Computed values

formula & space group & case & theory & remark & result \\
\hline
Nb5Au2 & I4/mmm & - & WC & - & density of states within about 0.2 eV of the Fermi energy 0.970 states/eV per atom \\
barium molybdenum selenide (BaMoSe$_{3}$) & P6$_{3}$/mmc, #194 & - & DFT-LDA & doubtful & density of states within about 0.2 eV of the Fermi energy 0.480 states/eV per atom \\
VRh$_{3}$ intermetallic & P6$_{3}$/mmc, #194 & - & revTPSS & - & density of states within about 0.2 eV of the Fermi energy 0.616 states/eV per atom \\
ordered PdSi$_{0.25}$Ge$_{0.75}$ & Pmm2, #25 & - & r2SCAN meta-GGA & - & density of states within about 0.2 eV of the Fermi energy 0.652 states/eV per atom \\
lanthanum indium germanide (La$_{3}$In$_{4}$Ge$_{2}$) & C2/m, #12 & (001) plane strained biaxially by +1.5% & DFT (PBEsol) & - & density of states within about 0.2 eV of the Fermi energy 0.428 states/eV per atom; E(ε) − E(0) 5.996 meV/atom; mean biaxial stress (tension positive) 2.281 GPa \\
Sc2S & P63mc & - & r2SCAN meta-GGA & - & density of states within about 0.2 eV of the Fermi energy 0.911 states/eV per atom \\
RuO2 & P42/mnm & +0.5% biaxial strain in the (110) plane & DFT (PBEsol) & - & density of states within about 0.2 eV of the Fermi energy 0.592 states/eV per atom; E(ε) − E(0) 1.015 meV/atom; mean biaxial stress (tension positive) 3.439 GPa \\
scandium titanium arsenide (ScTi$_{2}$As) & Cmcm, #63 & - & r2SCAN meta-GGA & - & density of states within about 0.2 eV of the Fermi energy 0.591 states/eV per atom; spin polarization near E$_{F}$ -15.56 %; G$_{Hill}$ 67.01 GPa; Hill Young's modulus E$_{H}$ 166.3 GPa; largest on-site spin moment 0.547 μ_B; polycrystalline Poisson's ratio ν (Hill average) 0.241 \\
La$_{3}$Cu$_{2}$Sn$_{4}$ intermetallic & C2/m, #12 & under biaxial strain of +2% in the (100) plane, other dimensions fixed & DFT-LDA & - & density of states within about 0.2 eV of the Fermi energy 0.432 states/eV per atom \\
titanium vanadium boride (TiVB$_{2}$) & Pmc2$_{1}$, #26 & pressure: 15 GPa & DFT-LDA & - & density of states within about 0.2 eV of the Fermi energy 0.415 states/eV per atom \\
monoclinic niobium ditelluride & - & - & DFT-LDA & - & density of states within about 0.2 eV of the Fermi energy 0.424 states/eV per atom \\
Rh$_{5}$Cu$_{3}$ intermetallic & Cmmm, #65 & - & DFT-LDA & - & density of states within about 0.2 eV of the Fermi energy 1.362 states/eV per atom \\
hafnium platinum germanide (Hf$_{2}$PtGe) & P2$_{1}$/m, #11 & (001) plane strained biaxially by +0.5% & DFT (PBEsol) & - & density of states within about 0.2 eV of the Fermi energy 0.649 states/eV per atom; E(ε) − E(0) 0.644 meV/atom; mean biaxial stress (tension positive) 0.980 GPa \\
Ti$_{4}$IrNi$_{3}$ intermetallic & R-3m, #166 & - & DFT-LDA & - & density of states within about 0.2 eV of the Fermi energy 1.295 states/eV per atom \\
NbRu2Zn & Fm-3m & - & DFT-LDA & - & density of states within about 0.2 eV of the Fermi energy 0.849 states/eV per atom; avg. Fermi velocity v$_{F}$ 3.617 10⁵ m/s \\
Ru3Ir2NiAl2 & P4/mmm & - & vdW-DF3-opt1 & - & density of states within about 0.2 eV of the Fermi energy 0.706 states/eV per atom \\
YIr$_{2}$In intermetallic & P6$_{3}$/mmc, #194 & - & DFT-LDA & doubtful: the average over energy may be far from the value at the Fermi level itself, and can even change the other way & density of states within about 0.2 eV of the Fermi energy 1.030 states/eV per atom \\
Ti$_{4}$CuAl$_{5}$ intermetallic & P4/mmm, #123 & - & r2SCAN+rVV10 & - & density of states within about 0.2 eV of the Fermi energy 0.653 states/eV per atom \\
Fe5Pt4Pd & Pmmm & at 4 GPa & r2SCAN-L & - & density of states within about 0.2 eV of the Fermi energy 0.579 states/eV per atom; spin polarization near E$_{F}$ -43.14 %; largest on-site spin moment 2.936 μ_B \\
NbTa$_{2}$Fe$_{3}$ intermetallic & P4/mmm, #123 & - & DFT-LDA & - & density of states within about 0.2 eV of the Fermi energy 0.863 states/eV per atom; spin polarization near E$_{F}$ 54.28 %; G$_{Hill}$ 63.98 GPa; Hill Young's modulus E$_{H}$ 176.9 GPa; second-order elastic constant C$_{11}$ 351.3 GPa; second-order elastic constant C$_{12}$ 198.7 GPa \\
Fe$_{2}$Sn intermetallic & P-3m1, #164 & - & HSE06 hybrid DFT & - & density of states within about 0.2 eV of the Fermi energy 0.263 states/eV per atom; spin polarization near E$_{F}$ -30.96 %; G$_{Hill}$ 37.04 GPa; Hill Young's modulus E$_{H}$ 98.86 GPa; second-order elastic constant C$_{11}$ 198.3 GPa; second-order elastic constant C$_{12}$ 66.26 GPa \\
AcAgSeO$_{6}$ & P312, #149 & - & rMS-RPBEl & - & density of states within about 0.2 eV of the Fermi energy 0.865 states/eV per atom \\
VFe$_{2}$Ni$_{3}$ intermetallic & P4/mmm, #123 & - & r2SCAN meta-GGA & - & density of states within about 0.2 eV of the Fermi energy 0.648 states/eV per atom; spin polarization near E$_{F}$ -19.26 %; largest on-site spin moment 2.840 μ_B \\
Nb$_{2}$Au intermetallic & I4/mcm, #140 & - & HSE06 hybrid DFT & - & density of states within about 0.2 eV of the Fermi energy 0.607 states/eV per atom \\
WRuCu intermetallic & I4mm, #107 & - & OFR2 & - & density of states within about 0.2 eV of the Fermi energy 0.936 states/eV per atom; avg. Fermi velocity v$_{F}$ 2.165 10⁵ m/s \\
Co3NiAl2 & Cm & - & optB88-vdW & - & density of states within about 0.2 eV of the Fermi energy 1.131 states/eV per atom; spin polarization near E$_{F}$ -25.53 %; largest on-site spin moment 0.832 μ_B \\
Au$_{3}$CoIn$_{2}$ intermetallic & P3m1, #156 & - & r2SCAN meta-GGA & - & density of states within about 0.2 eV of the Fermi energy 0.344 states/eV per atom; spin polarization near E$_{F}$ -3.07 %; largest on-site spin moment 1.763 μ_B \\
Ba$_{2}$PtCu intermetallic & R3m, #160 & (0001) plane strained biaxially by -0.75% & r2SCAN meta-GGA & - & density of states within about 0.2 eV of the Fermi energy 0.856 states/eV per atom; avg. Fermi velocity v$_{F}$ 3.333 10⁵ m/s; E(ε) − E(0) 1.034 meV/atom; mean biaxial stress (tension positive) -0.589 GPa \\
V$_{2}$Rh$_{3}$ intermetallic & Immm, #71 & - & r2SCAN meta-GGA & - & density of states within about 0.2 eV of the Fermi energy 0.983 states/eV per atom \\
LaIrSbO$_{6}$ & P312, #149 & constrained to the LaTaSbO$_{6}$ lattice & r2SCAN meta-GGA & - & density of states within about 0.2 eV of the Fermi energy 0.417 states/eV per atom; spin polarization near E$_{F}$ -97.29 %; largest on-site spin moment 0.656 μ_B \\
Mg$_{2}$Au$_{2}$Ga intermetallic & Immm, #71 & under biaxial strain of +3% in the (010) plane, other dimensions fixed & mBEEF & - & density of states within about 0.2 eV of the Fermi energy 0.298 states/eV per atom; E(ε) − E(0) 20.69 meV/atom; mean biaxial stress (tension positive) 5.479 GPa \\
Ti$_{3}$Co$_{4}$ intermetallic & I4/mmm, #139 & - & LAK & doubtful & density of states within about 0.2 eV of the Fermi energy 0.466 states/eV per atom; spin polarization near E$_{F}$ 5.53 %; largest on-site spin moment 1.796 μ_B \\